First-principles data

crystal; symmetry; theory; remark; mixing energy relative to BeMg3SeTe3 and BeMg3SeS3 in the Cm structure [meV per atom]
BeMg3SeTe2S; Cm; r2SCAN+D3(BJ); doubtful: it includes the strain energy of another functional's geometry; 88.94